First-principles data

Within r²SCAN+SOC, a tetragonal AgAl3(101) slab (P4/nmm) (11.3 Å film) (remark: doubtful) is found to have a near-Fermi-level density of states (DOS, window half-width ≈ 0.2 eV) of 0.354 states/eV per atom.
a monoclinic Sr2MgPt2Sn3(010) slab (Cm) (8.8 Å film) was studied in r²SCAN, where its near-Fermi-level density of states (DOS, window half-width ≈ 0.2 eV) equals 0.405 states/eV per atom.
Within GGA-PBEsol, cubic HfCu2In (Fm-3m) is found to have a near-Fermi-level density of states (DOS, window half-width ≈ 0.2 eV) of 0.323 states/eV per atom and a Fermi-surface average of v_F of 7.277 10⁵ m/s.
a trigonal Li2UN2(11-20) slab (P-3m1) (8.6 Å film) was studied in GGA-PBEsol, where its near-Fermi-level density of states (DOS, window half-width ≈ 0.2 eV) equals 0.798 states/eV per atom, its spin polarization P close to the Fermi level equals 73.57 % and its largest atomic spin magnetic moment equals 1.561 μB.
Within r²SCAN-L, hexagonal Y3CuAl3Ge2 (P-62m) is found to have a near-Fermi-level density of states (DOS, window half-width ≈ 0.2 eV) of 0.446 states/eV per atom.
Cu2SnTe3 (Imm2) was studied in DFT-LDA, where its near-Fermi-level density of states (DOS, window half-width ≈ 0.2 eV) equals 0.150 states/eV per atom.
a tetragonal V3Cr(110) slab (P4/mmm) (4.1 Å film) was studied in r²SCAN, where its near-Fermi-level density of states (DOS, window half-width ≈ 0.2 eV) equals 1.581 states/eV per atom.
A (110)-cut slab of NbRuRhAl (about 8 Å thick, with Ti for the outermost Al) was studied in HSEsol, where its near-Fermi-level density of states (DOS, window half-width ≈ 0.2 eV) equals 0.599 states/eV per atom.